First-principles data

Task: estimate the GAM result for the (001) surface of PbO (P212121) (13.0 Å film).
Answer: CBM depth below vacuum 2.6 eV

Task: estimate the hybrid DFT (HSE06) result for the (100) surface plane of MgAg2TiSe4 (No. 82) (14.8 Å film).
Answer: calculated minimum direct energy gap 1.660 eV